## chalcopyrite BeSnAs2, (001) surface, terminated by half a plane of As over BeSn, from the bulk band edges
DFT-HSE06 results
VBM depth below vacuum: 5.4 eV